DFT results

compound & space group & theory & result \\
\hline
BaPt2GeSb & P21/m & r²SCAN & bulk modulus B$_{0}$ 90 GPa \\
RhFe$_{3}$O & Pm-3m & r2SCAN + spin-orbit coupling & μ₀M_spin 1.92 T \\
CdBiI & P2$_{1}$/m & r2SCAN+rVV10 & hole band mass in a direction inclined at 19° to [100] 0.35 mₑ; b-axis hole mass m$_{h}$,b 0.54 mₑ; valence-band hole effective mass at an angle of 19° to the reciprocal axis c* 3.6 mₑ \\
Hf4C2As & Cmcm & r²SCAN & reflectance at a wavelength of 450 nm 38 %; reflectance at a wavelength of 550 nm 41 %; reflectance at a wavelength of 633 nm 48 %; reflectance at a wavelength of 650 nm 49 % \\
TlZn$_{2}$CsSb$_{2}$ & P-3m1 & r2SCAN+rVV10 & convex hull distance ΔE$_{hull}$ 23 meV per atom; cohesive energy of the solid 2.29 eV per atom; crystallographic density D$_{x}$ 6.15 g/cc; ΔH$_{f}$ (incl. SOC) -0.254 eV per atom \\
WNi2Ir2 & C2/m & r²SCAN & mean atomic volume 13.1 Å³ per atom \\
BiZr$_{2}$Sc$_{2}$Sb & I4mm & r²SCAN & bulk modulus B$_{0}$ 82 GPa \\
CuIr$_{2}$Mg & C2/m & r²SCAN & theoretical band gap with SOC 0.00 eV \\